Simulation summary

surface-hydroxylated α-Al<sub>2</sub>O<sub>3</sub>(0001) with bridge-bonded OH at an areal density of 15.3 nm⁻², band of the bend of OH bonded to two Al (the 3rd highest in wavenumber of 3 such; one mode per cell) at the reacting site after the step O-H* + O-Hf(OH)3* → (O)2Hf(OH)2* + H2O (earlier: HfCl4 binds at O-H and loses Cl as HCl, then H2O replaces the grafted group's Cl with OH, releasing HCl (three times)), 1.4 nm² cell by rev-vdW-DF2 (remark: not checked against measurements; the product may have lower forms; less sure, as it couples to atoms that were held) => IR intensity per cell with the field normal to the surface 9.4 km/mol
C (carbon) [Fd-3m, cubic], nearest-neighbor Sn<sub>C</sub>–C<sub>i</sub> pair, charge -2, Cs symmetry by RPBE at r2SCAN's lattice (remark: the defect has a further local mode, which wasn't calculated) => average distance between the defect C atom and 2 neighboring C atoms 1.352 Å
Si(001)/SiO<sub>2</sub>/HfO<sub>2</sub> stack, Si atom (bonded to 1 O at 1.62 Å and 3 Si at 2.33 to 2.35 Å; bonded to the added O; 2.8 Å into the Si from the Si/SiO2 interface at the channel's upper face) at interstitial O (charge 0; 3.5 Å into the Si from the Si/SiO2 interface at the channel's upper face) in a stack by HSE06 ΔSCF (remark: atoms' shifts narrowly missed their lab check; one small model of the interface; the frozen core made Si's shifts 12% too large in test molecules) => binding-energy shift of the Si 2p photoemission line from its mean position in the defect-free Si interior 0.79 eV
bare h-La<sub>2</sub>O<sub>3</sub>(0001), band of the antisymmetric La-O stretch of O bonded to Hf and three La (one mode per cell) at the reacting site after the step HfCl4 → HfCl3* + Cl*, 1.2 nm² cell by PBEsol (remark: other bonds also changed, which the equation doesn't show; the product may have lower forms) => bond length averaged over the stretching bonds 2.441 Å
reaction Ti(CH3)Cl3* + H* → Ti(CH3)Cl2* + HCl* on Al-terminated γ-TiAl(110) precovered with 8.8 H per nm², 1.37 nm² cell by r2SCAN+rVV10//rev-vdW-DF2 (remark: the same calculation in rev-vdW-DF2 missed its lab check on clean surfaces' barriers; the energy of spin polarization is rev-vdW-DF2's; only an estimate, as no saddle converged; the slab's lower magnetic state isn't used) => activation barrier from reactants adsorbed at infinite separation 2.39 eV, ΔE<sub>TS</sub> relative to the clean surface (gas-phase reference for both) 0.39 eV
α-quartz silica [P3<sub>2</sub>21, trigonal], nearest-neighbor B<sub>Si</sub>–S<sub>O</sub> pair, charge 0, spin 1/2, about C1 symmetry, nucleus: S with 1 Si at 2.09 Å, part of the defect and with the most spin by PBEsol on HSE06 geometries => C<sub>Q</sub>(³³S) -39.7 MHz, spin-up minus spin-down electron count in the atom's Voronoi cell 0.814 electrons
dissociation of adsorbed Al(CH<sub>3</sub>)F into Al(CH<sub>3</sub>)* and F* on Al-terminated NiAl(100) by optB88-vdW//rev-vdW-DF2 (remark: this method puts whole depositions too far uphill) => energy change of the surface reaction, each species adsorbed on its own -0.40 eV
thermal ALD of Ru on Ru(10-15) from Ru(PhEt)(chd), then O3, doses: 10 Pa for 2 s then 100 Pa for 10 s, with 5 s purges, PhEt: ethylbenzene, chd: 1,3-cyclohexadiene by a mean-field microkinetic model on optB88-vdW//rev-vdW-DF2 (worse than guessing on published processes) (remark: this model missed its lab check; every site acts as a step edge in the model; the precursor already loosens a ligand as it lands; the model has no sink for the precursor's carbon, so any that stays limits growth; saturation is unsure, as dense layers rebuild the surface; no growth of Ru, with solid RuO2 favoured; that may be false, as this functional puts deposition too far uphill) => net Ru GPC at 100 °C 0.00 atoms/nm², net Ru GPC at 200 °C 0.00 atoms/nm²
ZnInGaO<sub>4</sub> (indium gallium zinc oxide) [R3m, rhombohedral], As<sub>O</sub>, ordered model, (1 Ga + 3 Zn)-coordinated O site, neutral, 1 unpaired electron, 1e20 defects/cm³ by r2SCAN + T-matrix and Boltzmann transport (remark: this method missed its lab check; leaves out scattering by the defect's spin or reorientation; the real, disordered material conducts heat much less well) => mean phonon-defect scattering rate τ⁻¹ at a frequency of 0.5 THz 0.24 ns⁻¹, mean phonon-defect scattering rate τ⁻¹ at a frequency of 1 THz 7.0 ns⁻¹, mean phonon-defect scattering rate τ⁻¹ at a frequency of 1.5 THz 130 ns⁻¹, mean phonon-defect scattering rate τ⁻¹ at a frequency of 2 THz 200 ns⁻¹, mean phonon-defect scattering rate τ⁻¹ at a frequency of 3 THz 95 ns⁻¹, mean phonon-defect scattering rate τ⁻¹ at a frequency of 4 THz 88 ns⁻¹
m-zirconium dioxide, nearest-neighbor C<sub>O</sub>–Ge<sub>Zr</sub> pair, charge -1, spin 1/2, on the O site with 4 Zr at a mean 2.21 Å, about C1 symmetry, nucleus: Zr with 6 O at 2.05 to 2.30 Å and 1 C at 2.37 Å, 2.37 Å from the atom with the most spin by DD-PBE0 on HSE06 geometries (remark: this charge is never the stable one; the isotropic part is numerically unsure by about 3 MHz; the isotropic part lacks core polarization) => isotropic ⁹¹Zr HFCC -62.9 MHz
initially adsorbate-free Si(111)-(2×2) with adatoms and rest atoms, bearing 5.9 adsorbed HCl per nm², removal of one surface atom as SiCl3(g), 1.53 nm² cell by HSE06//r2SCAN+rVV10 (remark: not checked against measurements; a rebuilt layer, which a real surface needn't reach; an upper bound) => energy cost of removal at the easiest site found, with any ligands abstracted from the surface 2.67 eV
amorphous Ga-Zn oxide (Ga:Zn = 1:2), Zn atom (bonded to 4 O; 3.53 Å from the defect) at an O vacancy (charge 0; the missing O was bonded to 2 Ga and 2 Zn; nearest metals Ga at 1.5 Å, Zn at 1.5 Å, Ga at 1.9 Å, Zn at 2.9 Å and Ga at 3.5 Å) by r²SCAN (remark: such values missed their lab check; a learned potential made the glass) => ⁶⁷Zn quadrupolar coupling constant C_Q 35.8 MHz, electric field gradient asymmetry parameter 0.25